formula & space group & case & theory & work function [eV] \\
\hline
NbIr$_2$(101) surface & I4$_1$/amd, #141 & 7.7 Å film & LDA & 4.14 \\
Ru2Co2NiSi10 & - & (110) film, about 9 Å thick (on the ordered crystal's own axes) & PBEsol & 4.91 \\
ScRu$_2$CoGa$_4$(11-20) surface & R-3m, #166 & 10.6 Å film & PBEsol & 4.54 \\
TaIr$_5$(100) surface & Cmmm, #65 & 3.9 Å film & r²SCAN+SOC & 5.05 \\